DFT results

formula, symmetry, functional, result, lab value
BeP2O4F4, I-42d, r2SCAN+rVV10, density ρ 1.27 g cm⁻³; decomposition energy ΔE_d (compound minus competing phases) 2 meV per atom; atomisation energy per atom 5.09 eV/atom, -
Hg2OCl, P-1, r2SCAN+D4, density ρ 7.89 g cm⁻³, "Hg2OCl (terlinguaite, C2/c): density = 9.31 g/cm³ (X-ray)"